Simulation summary

## Cs2CeSc2Se6 (No. 12)
r2SCAN+rVV10 shifted to the HSE06 gap results
calculated onset above band gap: 0.38 eV
onset of direct absorption at 10 per μm: 2.51 eV
direct absorption at 589 nm: 0.12 per μm
efficiency of an ideal solar cell 0.5 μm thick by direct absorption: 14.0 %

## Ga2CrNpO8 (No. 65)
r2SCAN shifted to the HSE06 gap results
calculated onset above band gap: 0.43 eV
onset of direct absorption at 10 per μm: 3.05 eV
direct absorption at 589 nm: 0.00 per μm
efficiency of an ideal solar cell 0.5 μm thick by direct absorption: 6.9 %

## Cs2PbZn2S4 (C2/m)
r2SCAN+rVV10 shifted to the HSE06 gap results
calculated onset above band gap: 0.77 eV
onset of direct absorption at 10 per μm: 3.83 eV
direct absorption at 589 nm: 0.00 per μm
efficiency of an ideal solar cell 0.5 μm thick by direct absorption: 3.5 %

## SrPaMoO6 (No. 163)
r2SCAN shifted to the HSE06 gap results
calculated onset above band gap: 0.00 eV
onset of direct absorption at 10 per μm: 3.26 eV
direct absorption at 589 nm: 3.0 per μm
efficiency of an ideal solar cell 0.5 μm thick by direct absorption: 21.1 %

## Rb2Ge3P3 (C2/m)
r2SCAN+rVV10 shifted to the HSE06 gap results
calculated onset above band gap: 0.33 eV
onset of direct absorption at 10 per μm: 2.88 eV
direct absorption at 589 nm: 0.16 per μm
efficiency of an ideal solar cell 0.5 μm thick by direct absorption: 14.5 %

## Ba2P3 (No. 14)
r2SCAN+rVV10 shifted to the HSE06 gap results
calculated onset above band gap: 0.21 eV
onset of direct absorption at 10 per μm: 2.06 eV
direct absorption at 589 nm: 12 per μm
efficiency of an ideal solar cell 0.5 μm thick by direct absorption: 25.6 %

## Tl2CuPu3O12 (No. 12)
r2SCAN shifted to the HSE06 gap results
calculated onset above band gap: 0.00 eV
onset of direct absorption at 10 per μm: 2.79 eV
direct absorption at 589 nm: 0.00 per μm
efficiency of an ideal solar cell 0.5 μm thick by direct absorption: 15.0 %

## ThZnAsN (No. 166)
r2SCAN shifted to the HSE06 gap results
calculated onset above band gap: 0.52 eV
onset of direct absorption at 10 per μm: 2.70 eV
direct absorption at 589 nm: 2.6 per μm
efficiency of an ideal solar cell 0.5 μm thick by direct absorption: 17.9 %

## Tl2Cu3FeTe4 (No. 21)
r2SCAN+rVV10 shifted to the HSE06 gap results
calculated onset above band gap: 0.31 eV
onset of direct absorption at 10 per μm: 1.20 eV
direct absorption at 589 nm: 40 per μm
efficiency of an ideal solar cell 0.5 μm thick by direct absorption: 15.1 %

## Li2CdZnP2 (R3m)
r2SCAN shifted to the HSE06 gap results
calculated onset above band gap: 0.06 eV
onset of direct absorption at 10 per μm: 2.77 eV
direct absorption at 589 nm: 3.1 per μm
efficiency of an ideal solar cell 0.5 μm thick by direct absorption: 24.4 %

## MoBr6 (No. 148)
r2SCAN+rVV10 shifted to the HSE06 gap results
calculated onset above band gap: 0.03 eV
onset of direct absorption at 10 per μm: 1.18 eV
direct absorption at 589 nm: 63 per μm
efficiency of an ideal solar cell 0.5 μm thick by direct absorption: 24.6 %

## Cs2NiFeS4 (No. 70)
r2SCAN+rVV10 shifted to the HSE06 gap results
calculated onset above band gap: 0.00 eV
onset of direct absorption at 10 per μm: 1.65 eV
direct absorption at 589 nm: 28 per μm
efficiency of an ideal solar cell 0.5 μm thick by direct absorption: 29.9 %

## Ca11GaSb9 (No. 45)
r2SCAN+rVV10 shifted to the HSE06 gap results
calculated onset above band gap: 0.18 eV
onset of direct absorption at 10 per μm: 1.83 eV
direct absorption at 589 nm: 28 per μm
efficiency of an ideal solar cell 0.5 μm thick by direct absorption: 28.3 %

## CsAgCdF6 (No. 74)
r2SCAN shifted to the HSE06 gap results
calculated onset above band gap: 0.34 eV
onset of direct absorption at 10 per μm: 4.63 eV
direct absorption at 589 nm: 0.00 per μm
efficiency of an ideal solar cell 0.5 μm thick by direct absorption: 4.5 %

## KNaZrSe3 (No. 15)
r2SCAN+rVV10 shifted to the HSE06 gap results
calculated onset above band gap: 0.28 eV
onset of direct absorption at 10 per μm: 2.77 eV
direct absorption at 589 nm: 0.00 per μm
efficiency of an ideal solar cell 0.5 μm thick by direct absorption: 11.6 %

## Mg2PaPuO8 (No. 65)
r2SCAN shifted to the HSE06 gap results
calculated onset above band gap: 0.25 eV
onset of direct absorption at 10 per μm: 3.26 eV
direct absorption at 589 nm: 0.00 per μm
efficiency of an ideal solar cell 0.5 μm thick by direct absorption: 10.8 %

## Cs3Y2NpS6 (No. 12)
r2SCAN+rVV10 shifted to the HSE06 gap results
calculated onset above band gap: 0.09 eV
onset of direct absorption at 10 per μm: 4.02 eV
direct absorption at 589 nm: 3.8 per μm
efficiency of an ideal solar cell 0.5 μm thick by direct absorption: 23.3 %

## VSbF5 (No. 15)
r2SCAN+U shifted to the HSE06 gap results
calculated onset above band gap: 0.05 eV
onset of direct absorption at 10 per μm: 5.94 eV
direct absorption at 589 nm: 0.00 per μm
efficiency of an ideal solar cell 0.5 μm thick by direct absorption: 15.5 %

## LiAc2MoO6 (No. 14)
r2SCAN+U shifted to the HSE06 gap results
calculated onset above band gap: 0.25 eV
onset of direct absorption at 10 per μm: 1.95 eV
direct absorption at 589 nm: 4.6 per μm
efficiency of an ideal solar cell 0.5 μm thick by direct absorption: 14.1 %

## Tl2AgCuI4 (No. 121)
r2SCAN+rVV10 shifted to the HSE06 gap results
calculated onset above band gap: 0.35 eV
onset of direct absorption at 10 per μm: 3.24 eV
direct absorption at 589 nm: 0.82 per μm
efficiency of an ideal solar cell 0.5 μm thick by direct absorption: 17.4 %

## Ba2HfSe3S (No. 71)
r2SCAN+rVV10 shifted to the HSE06 gap results
calculated onset above band gap: 0.31 eV
onset of direct absorption at 10 per μm: 2.56 eV
direct absorption at 589 nm: 0.82 per μm
efficiency of an ideal solar cell 0.5 μm thick by direct absorption: 19.9 %

## Ba4MgPu3O12 (No. 12)
r2SCAN shifted to the HSE06 gap results
calculated onset above band gap: 0.01 eV
onset of direct absorption at 10 per μm: 2.57 eV
direct absorption at 589 nm: 0.00 per μm
efficiency of an ideal solar cell 0.5 μm thick by direct absorption: 12.7 %

## La4O3N2 (No. 12)
r2SCAN shifted to the HSE06 gap results
calculated onset above band gap: 0.66 eV
onset of direct absorption at 10 per μm: 3.76 eV
direct absorption at 589 nm: 0.00 per μm
efficiency of an ideal solar cell 0.5 μm thick by direct absorption: 3.1 %

## Cs4Sn2Te7 (No. 15)
r2SCAN+rVV10 shifted to the HSE06 gap results
calculated onset above band gap: 0.03 eV
onset of direct absorption at 10 per μm: 2.24 eV
direct absorption at 589 nm: 3.7 per μm
efficiency of an ideal solar cell 0.5 μm thick by direct absorption: 22.8 %

## ScPSe3S (No. 2)
r2SCAN+rVV10 shifted to the HSE06 gap results
calculated onset above band gap: 0.18 eV
onset of direct absorption at 10 per μm: 3.09 eV
direct absorption at 589 nm: 0.036 per μm
efficiency of an ideal solar cell 0.5 μm thick by direct absorption: 15.9 %

## SmDy3S6 (No. 11)
r2SCAN shifted to the HSE06 gap results
remark: 4f levels left out
calculated onset above band gap: 0.63 eV
onset of direct absorption at 10 per μm: 3.70 eV
direct absorption at 589 nm: 0.034 per μm
efficiency of an ideal solar cell 0.5 μm thick by direct absorption: 10.0 %

## TlScSb2O8 (No. 65)
r2SCAN shifted to the HSE06 gap results
calculated onset above band gap: 0.76 eV
onset of direct absorption at 10 per μm: 4.26 eV
direct absorption at 589 nm: 0.00 per μm
efficiency of an ideal solar cell 0.5 μm thick by direct absorption: 1.2 %

## Ca3SF3 (R-3)
r2SCAN shifted to the HSE06 gap results
calculated onset above band gap: 0.33 eV
onset of direct absorption at 10 per μm: 2.21 eV
direct absorption at 589 nm: 0.00 per μm
efficiency of an ideal solar cell 0.5 μm thick by direct absorption: 15.5 %

## Na2Pb3ZrS6 (No. 12)
r2SCAN shifted to the HSE06 gap results
calculated onset above band gap: 0.48 eV
onset of direct absorption at 10 per μm: 2.72 eV
direct absorption at 589 nm: 0.00 per μm
efficiency of an ideal solar cell 0.5 μm thick by direct absorption: 11.5 %

## MgCoCrS4 (No. 74)
r2SCAN shifted to the HSE06 gap results
calculated onset above band gap: 0.24 eV
onset of direct absorption at 10 per μm: 2.51 eV
direct absorption at 589 nm: 0.62 per μm
efficiency of an ideal solar cell 0.5 μm thick by direct absorption: 18.1 %

## K2PdP2S6 (No. 62)
r2SCAN+rVV10 shifted to the HSE06 gap results
calculated onset above band gap: 0.46 eV
onset of direct absorption at 10 per μm: 3.07 eV
direct absorption at 589 nm: 0.00 per μm
efficiency of an ideal solar cell 0.5 μm thick by direct absorption: 7.7 %

## yellow-phase rubidium tin triiodide (No. 62)
r2SCAN+rVV10 shifted to the HSE06 gap results
calculated onset above band gap: 0.13 eV
onset of direct absorption at 10 per μm: 3.39 eV
direct absorption at 589 nm: 0.00 per μm
efficiency of an ideal solar cell 0.5 μm thick by direct absorption: 8.2 %